DFT results

Calculations on the first intermediate in the cleavage of the Y–O bond of the Y2O3 cluster model YF2(H2O)-OY(OH)2(H2O) by HF in aqueous solution (3 further explicit waters, etchant at 1 mol/L, a path on which the metal first binds the new group; at this point: with the bond whole and a new group other than water on the metal) with B3LYP-D4/C-PCM yield a length of the Y–O bond to the leaving group of 2.242 Å. Calculations on an O atom (of a hydroxyl; neighbours Ga at 1.86 Å (which has 4 O), In at 2.13 Å (5 O); H at 0.973 Å; 0.97 Å from the defect) at interstitial H (charge +1; as a hydroxyl; nearest metals Ga at 2.3 Å, Zn at 2.7 Å, In at 2.7 Å, Ga at 2.9 Å and In at 2.9 Å) in amorphous In-Ga-Zn oxide (In:Ga:Zn = 1:3:2) (1 eV broadening, energy scale calibrated to ZnO's measured peak) with r2SCAN with half a core hole (remark: not checked against measurements; a learned potential made the glass) yield an O K-edge absorption cross section at the 1st of 2 peaks of 1.60 Mb and a σ_abs at O K-edge peak 2 of 2 of 0.42 Mb. Calculations on an In atom (neighbours O at 2.01, 2.03, 2.05 and 2.14 Å; nearest metal Zn at 2.86 Å; 2.47 Å from the defect) at an O vacancy (charge +2; the missing O was bonded to 1 In, 1 Ga and 2 Zn; nearest metals Zn at 2.1 Å, Zn at 2.3 Å, In at 2.5 Å, Zn at 3.0 Å and Ga at 3.1 Å) in amorphous InGaZnO4 (cooled at 3 K/ps) with HSE06 ΔSCF on r2SCAN geometries (remark: not checked against measurements; a learned potential made the glass; includes a lasting rearrangement of the glass; without the cell's charged background, about 0.2 eV higher per unit of positive charge) yield an EB(In 3d) − ⟨EB(In 3d, defect-free film)⟩ of 0.39 eV. With one-shot HSE06 on r2SCAN+rVV10 orbitals and geometries, we obtain for an M-phase (P21/c) HfO2 (110) film with 16 layers of metal ions and vacuum on both sides (no adsorbates) (remark: this method missed its lab check; the k-mesh can miss a band edge) a bulk-referenced ionization potential (average of the two surfaces) of 6.95 eV. With r2SCAN-D4//ωB97X-D3(BJ), we obtain for gaseous CF2BrI (name: bromodifluoroiodomethane) (remark: not checked against measurements) an electron affinity (vertical) of 0.57 eV, an EA_adiab of 1.79 eV and an E(neutral) − E(anion) at the anion's equilibrium geometry of 2.79 eV. With rev-vdW-DF2, we obtain for OH overlayer on CoSi(100) with both Co and Si exposed (1.17 nm² surface supercell) (remark: not checked against measurements; the surface itself rearranges; at best metastable in rev-vdW-DF2) a mean energy of formation per adsorbate from H2O(g) and H2(g) at 11.9 per nm² of -0.57 eV and a mean energy of formation per adsorbate from H2O(g) and H2(g) at 15.4 per nm² of -0.30 eV. With r2SCAN+rVV10, we obtain for an O atom (bonded to S) of intact adsorbed MeSO3H on Cu(111) (clean surface) (surface concentration Γ = 1.14 nm⁻²) an O-S bond distance of 1.42 Å and a height h above the top non-H atom of the adsorbate-free slab of 4.6 Å. Calculations on gaseous GaF3(NCMe) (name: (acetonitrile)trifluorogallium) with ωB97M-V without VV10//ωB97X-D3(BJ) (remark: not checked against measurements) yield an electronic contribution to the mean static polarizability of 8.08 Å³. With a collision-limit estimate on ωB97M(2)//PBE0-D3(BJ), we obtain for the gas-phase reaction Ga(OtBu)3 → Ga(OtBu)2 + OtBu (remark: not checked against measurements) an upper bound on log10(k∞/s⁻¹) at 200 °C of -22.3, an upper bound on log10(k∞/s⁻¹) at 300 °C of -14.7 and an upper bound on log10(k∞/s⁻¹) at 400 °C of -9.4. With r2SCAN meta-GGA, we obtain for an In atom (neighbours O at 2.08, 2.10, 2.11 and 2.13 Å; nearest metal Zn at 3.02 Å; 4.91 Å from the defect) at an O vacancy (charge +1; the missing O was bonded to 2 In and 2 Zn; nearest metals In at 1.9 Å, Zn at 2.2 Å, In at 2.3 Å, Zn at 2.6 Å and In at 3.4 Å) in amorphous multicomponent oxide with In, Ga and Zn cations in a mole ratio of 4:2:3 (remark: a learned potential made the glass; this form is never the stable one in HSE06) a s-projected atomic spin population (PAW sphere) of 0.001 electrons, a p-orbital spin population in the atom's PAW sphere of 0.001 electrons and a d contribution to the atomic spin moment inside the PAW sphere of 0.000 electrons. With DFT (PBEsol), we obtain for wurtzite AlN co-doped with Zn (16.7% of cation sites) and Zr (16.7% of cation sites) ((0001) film, in-plane biaxial strain -1%, a single quasi-random Al32Zn8Zr8N48 configuration) (remark: not checked against measurements) an ε11^S (static, ⊥ c) of 10.61 and an εzz (static, z ∥ c) at constant strain of 14.37. With LC-ωPBE-D3(BJ)/SMD//B3LYP-D4, we obtain for the Ge–H bond-breaking reaction between the HF2⁻ anion and the Ge model cluster Ge(GeH3)F2-H with water as solvent (3 additional explicit water molecules, 1 M etchant, associative mechanism) (remark: this method missed its lab check) a Gibbs free energy of the reactant complex relative to the separated reactants at 25 °C of 27.0 kJ/mol, a ΔG(INT1, adduct) at 25 °C relative to separated reactants of 16.5 kJ/mol, a relative Gibbs energy of the adduct INT2 (25 °C, separated reactants as zero) of 67.9 kJ/mol, a Gibbs energy of the third transition state relative to the separated reactants (Ge-H breaks and H transfer, 25 °C) of 118.8 kJ/mol and a ΔG of the product complex vs. separated reactants (25 °C) of -20.2 kJ/mol. Calculations on an O atom (neighbours In at 2.08 Å (which has 3 O), In at 2.12 Å (5 O), In at 2.29 Å (6 O); 2.53 Å from the defect) at an O vacancy (charge +1; the missing O was bonded to 4 In; nearest metals In at 1.7 Å, In at 2.4 Å, In at 2.5 Å, In at 2.8 Å and Zn at 3.6 Å) in amorphous In-Zn oxide (In:Zn = 2:1) with HSE06 on r2SCAN geometries (remark: not checked against measurements; a learned potential made the glass; it may ionize in a larger cell; this form is never the stable one in HSE06) yield an A_iso(¹⁷O) of -30.2 MHz, a ¹⁷O HFC tensor principal value of least magnitude of -17.2 MHz, an intermediate-magnitude principal component of the oxygen-17 hyperfine interaction of -17.6 MHz and a ¹⁷O hyperfine coupling Azz (largest-magnitude principal value) of -55.9 MHz. With r2SCAN meta-GGA, we obtain for substitutional N at the O site in a-InGaZnO with In:Ga:Zn = 1:1:2 (averaged across sites) (remark: a learned potential made the glass; not checked against measurements, and a related check on crystals missed) an energy of reaction of ½N2 with the oxygen vacancy of charge 0 to give a filled site of charge -1 (Fermi level at the bottom of the conduction band, negative if energetically favourable) of 0.35 eV and an energy of reaction of ½N2 with the oxygen vacancy of charge +2 to give a filled site of charge -1 (Fermi level at the bottom of the conduction band, negative if energetically favourable) of 0.30 eV. Calculations on the gas-phase dissociative electron attachment e⁻ + Rh(EtCp)(cod) → Rh(cod) + EtCp⁻ (cod: 1,5-cyclooctadiene) with ωB97M-V//ωB97X-D3(BJ) (remark: not checked against measurements) yield a 0 K thermochemical limit for the reaction of 2.29 eV. Calculations on N_O + H near the a-Al2O3/bixbyite-In2O3(001) interface (distance to interface 1: 7.2 Å, bixbyite In2O3 side) with r2SCAN meta-GGA (remark: one site in one model; the passivant doesn't stay bonded at the defect; the same calculation in HSE06 missed its lab check) yield a thermodynamic charge transition level ε(+3/0) above the valence-band maximum of bixbyite In2O3 of 0.43 eV. Calculations on Co substituting for Al at the (112)[1-10] symmetric tilt grain boundary in θ-CuAl2 (1.21 solute atoms per nm²) with r2SCAN meta-GGA (remark: may include another fault beside the boundary; a lower structure may exist; a lower, rearranged form isn't counted) yield a minimum Co-Al distance of 2.43 Å, a minimum Co-Cu distance of 2.54 Å and a change in grain boundary normal expansion with respect to the clean boundary of -0.11 Å. Calculations on a carbon substitutional on oxygen in zinc(II) oxide (1×10^20 uncharged defects per cm³, each with 2 unpaired electrons, mean over directions) with PBEsol (partly with r2SCAN force constants) + T-matrix and Boltzmann transport (remark: the same calculation in r2SCAN missed its lab check; leaves out scattering by the defect's spin or reorientation; the change in the bonds probably reaches beyond the atoms calculated; from a small supercell, whose images affect the defect strongly) yield a κ_lat at 300 K with the defects modeled as pure mass disorder of 46.3 W/m·K and a LTC at 300 K with the defect modelled solely by changes in interatomic force constants of 36.9 W/m·K. With harmonic transition-state theory on rev-vdW-DF2, we obtain for loss of one H atom from adsorbed CH3NH2 to the surface, forming CH2NH2* and H*, on Si-terminated TaSi2(10-12) (remark: this method missed its lab check on barriers) a log10 of the forward rate coefficient in s⁻¹ at 200 °C of -0.4, a log10 of the forward rate coefficient in s⁻¹ at 300 °C of 1.8, a log10 of the forward rate coefficient in s⁻¹ at 400 °C of 3.4, a 300 °C reverse rate constant per site at unit coverages, log10(k/s⁻¹) of -0.8 and a log10 of the fraction of gas-phase collisions with the surface that lead to reaction at 300 °C of -6.7. With PBE0-D3(BJ)/SMD//B3LYP-D4, we obtain for the aqueous oxidation of the Si-Si bond of Si(SiH3)F2-SiH3 (a cluster model of silicon) by H2O2 with F⁻ (3 further explicit waters, etchant at 1 mol/L, its parts already together, multistep oxidation) (remark: this method missed its lab check; the change with temperature is unreliable) a log10 of the Eyring rate constant per bond (s⁻¹) at 80 °C and 1 M preassociated etchant of 7.6. With CCSD(T)//ωB97X-D3(BJ), we obtain for gas-phase dissociative attachment (e + SnF(NH2)3 → NH2⁻ + SnF(NH2)2) (remark: not checked against measurements) a 0 K thermochemical limit for the reaction of 2.47 eV. With optB86b-vdW on r2SCAN geometries, we obtain for aluminum vacancy hopping in AlNTi2 (P63/mmc, No. 194) (native-atom diffusion, not impurity diffusion) (remark: the same calculation in r2SCAN missed its lab check; diffusion in real samples may be far faster) an Ea for diffusion, equilibrium cv, vs. bulk Al of 3.85 eV. With r2SCAN+rVV10, we obtain for a surface Si atom (bonded to 3 Si, and to Si of the adsorbate; 0.3 Å below the adsorbate-free surface's top heavy atom) beside reacted SiHCl3 (split into Cl2HSi (on Si) and Cl (on Si)) on clean Si(100)-p(2×2) with buckled dimers (surface concentration Γ = 0.85 nm⁻²) (remark: other products may be lower) a smallest bond length d(Si–Si) of 2.35 Å, a max. Si-Si bond distance of 2.41 Å and a Si–Si bond length to the adsorbate of 2.33 Å. With a collision-limit estimate on ωB97M-V//PBE0-D3(BJ), we obtain for the gas-phase reaction W(iPr)Cl5 → WCl5 + iPr (remark: not checked against measurements; spin-orbit coupling is treated only roughly; at the collision or kT/h limit) an upper bound on log10(k∞/s⁻¹) at 300 °C of 13.1 and an upper bound on log10(k∞/s⁻¹) at 400 °C of 13.1.